crystal & system & theory & remark & net Ru growth per cycle (400 °C) [atoms/nm²] \\
\hline
Ru grown by thermal ALD on Ru(10-15) with the Ru(cymene)(chd)/O2/H2 sequence & doses: 10 Pa for 2 s then 100 Pa for 10 s then 100 Pa for 10 s, with 5 s purges, chd: 1,3-cyclohexadiene, cymene: p-cymene & a mean-field microkinetic model on RPBE//rev-vdW-DF2 (worse than guessing on published processes) & this model missed its lab check; every site acts as a step edge in the model; the precursor already loosens a ligand as it lands; the model has no sink for the precursor's carbon, so any that stays limits growth; etching; that may be false, as this functional puts deposition too far uphill; the outcome rests on a by-product's vapour pressure, which is very unsure; etching may be this functional's error & -7600 \\